Computed values

LaCa (R-3m, No. 166)
functional: SOGGA11
cell volume per atom: 42.0 Å³/atom

RbY2TlS4 (P-6m2, No. 187)
functional: PBEsol+SOC
remark: doubtful
m_e*: 1.39 mₑ

YCo3B2 (P6/mmm, No. 191), P = 15 GPa
functional: WC
electronic DOS in a window of about ±0.2 eV centered on the Fermi energy: 0.497 states/eV per atom

InGa5BN7 (R3m, No. 160)
functional: r2SCAN
cell volume per atom: 11.2 Å³/atom

ZrW2Mo2C5 (P3m1, No. 156), with the lattice vectors of TaW2Mo2C5
functional: r2SCAN
mean nearest-neighbour distance: 2.180 Å
average distance from the Zr site to its 6 nearest neighbors: 2.328 Å

1T-PdSe2
functional: vdW-DF2
lowest q = 0 optical phonon frequency ν_opt (minus sign if imaginary): 108.3 cm^-1

Rb2HfClBr5 (I4mm, No. 107)
functional: r2SCAN
E_f: -2.04 eV per atom

ordered In0.2Al0.8As0.2Sb0.8 (R3m, No. 160)
functional: SOGGA
cell volume per atom: 28.7 Å³/atom